DFT results

When FeNi2O6Te (space group R3) (+2% biaxial strain in the (0001) plane) is calculated with PET-OMat-S (machine-learned potential) (remark: not the ground state), the ΔE vs. the undeformed cell is 8.241 meV atom⁻¹ and the average in-plane normal stress (+ tensile, − compressive) is 5.834 GPa.

We ran PET-OMat-S (machine-learned potential) on Cr4MgNiO8 (space group F-43m) (+1.2% biaxial strain in the (111) plane) and found that its ΔE vs. the undeformed cell is 3.032 meV atom⁻¹ and its average in-plane normal stress (+ tensile, − compressive) is 3.649 GPa.

When SSeZn2 (space group P3m1) (+1.5% biaxial strain in the (0001) plane, other dimensions held) is calculated with Stillinger-Weber (force field), the ΔE vs. the undeformed cell is 5.287 meV atom⁻¹ and the average in-plane normal stress (+ tensile, − compressive) is 2.561 GPa.

We ran non-SCC DFTB (tight binding) on silica (space group P6322) (+0.75% biaxial strain in the (11-20) plane) and found that its ΔE vs. the undeformed cell is 0.979 meV atom⁻¹ and its average in-plane normal stress (+ tensile, − compressive) is 1.409 GPa.

When CaCuP (space group P63/mmc) (-1.5% uniaxial strain along [0001]) is calculated with DFT (r2SCAN), the ΔE vs. the undeformed cell is 1.186 meV atom⁻¹ and the uniaxial stress (+ tensile, − compressive) is -1.466 GPa.

When AlIn5N6 (space group P-4m2) (+2.25% biaxial strain in the (001) plane, other dimensions held) is calculated with DFT (r2SCAN), the ΔE vs. the undeformed cell is 13.55 meV atom⁻¹ and the average in-plane normal stress (+ tensile, − compressive) is 6.583 GPa.

When F8PdPt (space group C2) (+1% uniaxial strain along [100]) is calculated with DFT-PBE, the ΔE vs. the undeformed cell is 0.056 meV atom⁻¹ and the uniaxial stress (+ tensile, − compressive) is 0.205 GPa.

We ran PET-OMAD-S (machine-learned potential) on GeSiN2O (space group P21) (+2% uniaxial strain along [010], other dimensions held) and found that its ΔE vs. the undeformed cell is 4.436 meV atom⁻¹ and its uniaxial stress (+ tensile, − compressive) is 5.383 GPa.

We ran r2SCAN+D3(BJ) on t-tellurium (+1.5% biaxial strain in the (11-20) plane) and found that its ΔE vs. the undeformed cell is 2.639 meV atom⁻¹ and its average in-plane normal stress (+ tensile, − compressive) is 0.839 GPa.

We ran Tersoff (force field) on SiGe (space group P-6m2) (+2.4% biaxial strain in the (10-10) plane) and found that its ΔE vs. the undeformed cell is 13.41 meV atom⁻¹ and its average in-plane normal stress (+ tensile, − compressive) is 4.068 GPa.

We ran PET-OMAD-S+D3(BJ) (machine-learned potential) on Mo2S3Se5W2 (space group P3m1) (+1.6% biaxial strain in the (0001) plane, other dimensions held) and found that its ΔE vs. the undeformed cell is 7.852 meV atom⁻¹ and its average in-plane normal stress (+ tensile, − compressive) is 4.262 GPa.

When In4TeSeS2 (space group P3m1) (+3% biaxial strain in the (0001) plane, other dimensions held) is calculated with PBE+D3(BJ), the ΔE vs. the undeformed cell is 12.75 meV atom⁻¹ and the average in-plane normal stress (+ tensile, − compressive) is 2.192 GPa.

We ran DFT-PBEsol on N5Nb2Ti2V (space group I4mm) (-1% biaxial strain in the (100) plane) (remark: doubtful) and found that its ΔE vs. the undeformed cell is 3.374 meV atom⁻¹.

We ran DFT-PBEsol on Hf3PbSe8 (space group Cmmm) (+1.5% uniaxial strain along [010], other dimensions held) and found that its ΔE vs. the undeformed cell is 2.221 meV atom⁻¹ and its uniaxial stress (+ tensile, − compressive) is 1.755 GPa.

When Sn7Ge3Si2 (space group P3m1) (-0.8% uniaxial strain along [1-100]) is calculated with GFN1-xTB (tight binding), the ΔE vs. the undeformed cell is 0.343 meV atom⁻¹ and the uniaxial stress (+ tensile, − compressive) is -0.422 GPa.

We ran EAM (force field) on CoNiPd2 (space group P4/mmm) (-1.5% biaxial strain in the (110) plane) and found that its ΔE vs. the undeformed cell is 4.794 meV atom⁻¹ and its average in-plane normal stress (+ tensile, − compressive) is -3.893 GPa.

When As4Mg4RbSc (space group P2/m) (+1% biaxial strain in the (001) plane) is calculated with PET-OMat-S (machine-learned potential), the ΔE vs. the undeformed cell is 1.398 meV atom⁻¹ and the average in-plane normal stress (+ tensile, − compressive) is 0.907 GPa.

We ran CHGNet 0.3.0 (machine-learned potential) on AlBi4CdSr2 (space group I-4m2) (-3% biaxial strain in the (001) plane) (remark: doubtful: it relaxed to a cell whose proportions differ from the given one's by over 8%) and found that its ΔE vs. the undeformed cell is 8.503 meV atom⁻¹ and its average in-plane normal stress (+ tensile, − compressive) is -1.597 GPa.

When T1-phase sodium niobate (-4.5% biaxial strain in the (001) plane, other dimensions held) is calculated with PET-MAD-S 1.6 (machine-learned potential), the ΔE vs. the undeformed cell is 53.23 meV atom⁻¹ and the average in-plane normal stress (+ tensile, − compressive) is -18.25 GPa.

When Sn2S3Se (space group Ima2) (+1% biaxial strain in the (001) plane, other dimensions held) is calculated with DFT-PBE, the ΔE vs. the undeformed cell is 1.051 meV atom⁻¹ and the average in-plane normal stress (+ tensile, − compressive) is 0.859 GPa.

We ran PBE+D3 on ceria (CeO2) (+1% biaxial strain in the (111) plane) and found that its ΔE vs. the undeformed cell is 1.682 meV atom⁻¹ and its average in-plane normal stress (+ tensile, − compressive) is 1.939 GPa.

When Cs2GeCl6 (space group Fm-3m) (-1.5% biaxial strain in the (001) plane) is calculated with PET-MAD-S 1.6 (machine-learned potential), the ΔE vs. the undeformed cell is 1.010 meV atom⁻¹ and the average in-plane normal stress (+ tensile, − compressive) is -0.320 GPa.

We ran DFT-PBEsol on Li2ClBr (space group P3m1) (+2% biaxial strain in the (0001) plane) and found that its ΔE vs. the undeformed cell is 1.685 meV atom⁻¹ and its average in-plane normal stress (+ tensile, − compressive) is 0.585 GPa.

When Al4As2PSb (space group R3m) (+1% uniaxial strain along [0001]) is calculated with DFT-PBEsol, the ΔE vs. the undeformed cell is 0.863 meV atom⁻¹ and the uniaxial stress (+ tensile, − compressive) is 1.199 GPa.

When hcp nickel (space group P63/mmc) (+0.8% uniaxial strain along [1-100]) is calculated with MEAM (force field), the ΔE vs. the undeformed cell is 0.573 meV atom⁻¹ and the uniaxial stress (+ tensile, − compressive) is 2.088 GPa.

We ran DFT-PBE on dolomite-type SrB2SnO6 (space group R-3) (+1% biaxial strain in the (0001) plane) and found that its ΔE vs. the undeformed cell is 1.549 meV atom⁻¹ and its average in-plane normal stress (+ tensile, − compressive) is 2.213 GPa.

When CsCl-type AuMg (+2.4% uniaxial strain along [001]) is calculated with EAM (force field), the ΔE vs. the undeformed cell is -0.943 meV atom⁻¹ and the uniaxial stress (+ tensile, − compressive) is -0.691 GPa.

We ran MACE-MPA-0 (machine-learned potential) on Ti4VN5 (space group R-3m) (+2.25% biaxial strain in the (11-20) plane, other dimensions held) and found that its ΔE vs. the undeformed cell is 15.88 meV atom⁻¹ and its average in-plane normal stress (+ tensile, − compressive) is 11.59 GPa.

We ran PET-OMAD-S (machine-learned potential) on Co2O4PdPt (space group C2/m) (-1.5% biaxial strain in the (100) plane) and found that its ΔE vs. the undeformed cell is 5.705 meV atom⁻¹ and its average in-plane normal stress (+ tensile, − compressive) is -6.234 GPa.

When Na5Cl3I2 (space group C2/m) (-1% biaxial strain in the (001) plane) is calculated with DFT-PBE, the ΔE vs. the undeformed cell is 0.876 meV atom⁻¹ and the average in-plane normal stress (+ tensile, − compressive) is -0.374 GPa.

We ran PET-MAD-S 1.6 (machine-learned potential) on Cr3Ru3P2 (space group Pm) (+2% biaxial strain in the (010) plane) and found that its ΔE vs. the undeformed cell is 14.12 meV atom⁻¹ and its average in-plane normal stress (+ tensile, − compressive) is 8.829 GPa.

We ran MACE-MPA-0 (machine-learned potential) on L10 CoPd (-1% biaxial strain in the (001) plane) and found that its ΔE vs. the undeformed cell is 1.909 meV atom⁻¹ and its average in-plane normal stress (+ tensile, − compressive) is -2.336 GPa.